First-principles data

monoclinic Cu4SiGeTe6 (Cm, monoclinic) by PET-MAD-S 1.6 (machine-learned potential) => Hill-averaged shear modulus GH 23.18 GPa, Hill Young's modulus EH 60.93 GPa, max. Γ phonon freq. (computed cell) 337.2 cm-1, alloy formation enthalpy from the Imm2 parent compounds Cu2GeTe3 and Cu2SiTe3 -0.887 meV per atom, isotropic Poisson ratio (VRH) 0.314, longitudinal wave velocity of the polycrystalline aggregate 3.825 km/s
orthorhombic La2MgSr8Ba (Imm2, orthorhombic) by SevenNet-l3i5 (machine-learned potential) => max. Γ phonon freq. (computed cell) 108.5 cm-1, alloy formation enthalpy from the Amm2 parent compounds BaSr4La and Sr4MgLa 5.108 meV per atom
Ca2Pt2Ge (Fdd2), neutral Ge-on-Pt antisite, 30-atom cell, from the pure elements by r2SCAN meta-GGA => E_form 1.51 eV
rhombohedral BiInSe2 (R-3m, rhombohedral), (10-10)-oriented surface, thickness t = 11.0 Å by GGA-PBEsol => calculated lowest direct band-gap energy E_dir 0.400 eV
trigonal AlGa5P2As4 (P3m1, trigonal), neutral phosphorus self-interstitial, 36-atom cell, chemical potentials of the pure elements by WC (remark: doubtful: it includes the strain energy of another functional's geometry) => E_form 2.51 eV
cubic Ni4CoHf (F-43m, cubic), neutral cobalt vacancy defect, 24-atom simulation cell by HSEsol => density of states N(E) averaged over approximately EF ± 0.4 eV 0.376 states/eV per atom, spin polarization near the Fermi level -27.94 %, net spin magnetisation per cell 10.2 Bohr magnetons, maximum local spin moment 1.907 Bohr magnetons
trigonal Ga4InBP6 (P3m1, trigonal), tin replacing phosphorus (site 5 of 6), site fraction 1/24 by HSE06 hybrid DFT => calculated highest occupied to lowest unoccupied eigenvalue gap 0.000 eV
tetragonal AuPdSrSi2 (I-4m2, tetragonal) by PBEsol+DMFT => largest lasting magnetic moment of any d shell in the paramagnetic regime 0.019 Bohr magnetons, max. d-shell μ_inst 0.676 Bohr magnetons, quasiparticle mass enhancement 1.005
ZrTe5 (Cmcm), Sn substituting for Zr, 1 in 6 by rVV10 (remark: doubtful) => substitution energy 3.46 eV
Mo2Zn (P-3m1), (10-10) surface, 15.3 Å film by GGA-PBEsol => surface energy σ 3.20 J/m2
TiTe (I41md), neutral Ti vacancy, 36-atom cell, Te-rich by AM05 (remark: doubtful: it includes the strain energy of another functional's geometry) => E_form 0.06 eV
cubic H8N2ClF (F-43m, cubic) by SevenNet-l3i5 (machine-learned potential) => max. Γ phonon freq. (computed cell) 3151 cm-1
La2AsTe (P4/mmm), (110) surface, 15.6 Å film by HSE03 (remark: doubtful: it includes the strain energy of another functional's geometry) => surface energy σ 0.45 J/m2
trigonal FeV2 (P-3m1, trigonal), (11-20)-oriented surface, thickness t = 8.1 Å by HISS => workfunction 4.90 eV
Hf2Au3Cu (P4mm) by r2SCAN+rVV10 => cell volume per atom 17.3 A^3/atom
trigonal BiSnCu2 (P-3m1, trigonal), (10-10)-oriented surface, thickness t = 3.7 Å by r2SCAN meta-GGA => workfunction 4.41 eV